First-principles data

DFT-r2SCAN gives Ca3Co3B4O12 [R3] a magnetization M of 0.14 μB per atom.